Computed values

According to PBEsol ΔSCF on r²SCAN+rVV10 geometries, an O atom (bonded to H and O) of intact adsorbed H2O2 on bare Si(100), with buckled dimers (p(2×2)) (coverage 0.85 per nm²) (remark: not checked against measurements; at best metastable, as a reacted form is lower; less sure, as electrons probably drifted into a level that the hole pulls down) has a ΔBE(O 1s) vs. O bonded to H and O in H2O2(g) of -3.77 eV.
According to harmonic transition-state theory on rev-vdW-DF2, the reaction CCCC* → CCC* + C* on the Si-terminated tetragonal MoSi2(112) surface (remark: this method missed its lab check on barriers; the surface itself rearranges) has a 300 °C reverse rate constant per site at unit coverages, log10(k/s⁻¹) of 1.2.
At the ωB97X-D3(BJ) level, gaseous RuF3(OH)⁻ (quartet, anion of: trifluoro(hydroxo)ruthenium) shows a stockholder (Hirshfeld) charge on Ru of 0.48 e, a Hirshfeld q_min(F) of -0.40 e, a most positive fluorine Hirshfeld atomic charge of -0.37 e, a Hirshfeld charge of the hydroxo ligand of -0.33 e, a Hirshfeld ρs(Ru) of 2.47 and a minimum Hirshfeld spin population on any F atom of 0.12.
At the ωB97M-V//ωB97X-D3(BJ) level, CO⁺ formation by elimination of neutral W(CO)3(OH2) from gas-phase W(CO)4(OH2)⁺ (remark: not checked against measurements; far from the other functionals) shows an energy change on dissociation at 0 K of 8.85 eV.
According to rev-vdW-DF2, adsorbed layer of H atoms on Hf/N-terminated HfN(100) (1.03 nm² cell) (remark: the program warned about an electronic state) has a Φ(θ = 11.7 nm⁻²) of 4.95 eV, an average net Bader charge on each adsorbate at 11.7 nm^-2 of -0.50 e, a Φ(θ = 13.6 nm⁻²) of 5.32 eV, an average net Bader charge on each adsorbate at 13.6 nm^-2 of -0.48 e, a Φ(θ = 15.6 nm⁻²) of 5.73 eV and an average net Bader charge on each adsorbate at 15.6 nm^-2 of -0.47 e.
At the ωB97M-V/C-PCM//B3LYP-D4 level, the breaking of the Al-N bond in a cluster model of AlN, Al(OH)2(H2O)-NHAl(OH)2(H2O), on reaction with HF2⁻ in the aqueous phase (3 further explicit waters, etchant at 1 mol/L, a path on which the metal first binds the new group) (remark: this method missed its lab check; includes the metal's uptake of water; the metal may hold too few waters; forms with a further bridge, which can be much lower, were left out) shows a Gibbs free energy of the product complex relative to the separated reactants at 25 °C of -110.0 kJ mol⁻¹.
At the ωB97M-V/SMD//B3LYP-D4 with 12 explicit outer waters and a learned potential's vibrations level, the aqueous conversion of [Zn(HO2)(OH)(H2O)3] (trigonal bipyramidal, singlet, ligand bound by 1 O, protonated at O) to [Zn(HO2)(OH)(H2O)4] (octahedral, singlet, ligand bound by 1 O, protonated at O) (balanced by liquid water; ligand, in any protonation state: peroxide) (remark: not checked against measurements; unsure by about 10 kJ/mol) shows a standard Gibbs energy change (ΔG°, 25 °C) of 8.0 kJ mol⁻¹.
At the PBEsol level, Cr_i diffusion in AlN (aluminum nitride) (path: the lowest for long-range travel within one plane, charge +3) (remark: a rival form or path lies close; not checked against measurements) shows a ΔVm (> 0 if the migration barrier rises under compression) of 4.4 Å³.